[MACE-MPA-0+D3(BJ) (machine-learned potential)] SrOCl in C2/m: formation energy = -2.47 eV per atom